Simulation summary

r²SCAN+SOC predicts that monoclinic Sr3Al11 [C2/m] has a density of states N(E) averaged over approximately EF ± 0.4 eV of 0.356 states/eV per atom.
DFT-PBEsol gives tetragonal CaCu4Si3 [P4/mmm] a density of states N(E) averaged over approximately EF ± 0.4 eV of 0.367 states/eV per atom.
DFT (LDA) gives a neutral silver-on-palladium antisite defect (AgPd) in tetragonal CaPd2Ag4 [I4/mmm] (calculated in a cell of 28 atoms) a density of states N(E) averaged over approximately EF ± 0.4 eV of 0.325 states/eV per atom.
DFT-PBEsol predicts that monoclinic ordered CoGe1.5Sn0.25Si0.25 [Cm] has a density of states N(E) averaged over approximately EF ± 0.4 eV of 0.471 states/eV per atom and a mixing enthalpy with respect to Aem2 Co2Ge3Si and Aem2 Co2Ge3Sn of 12.82 meV/atom.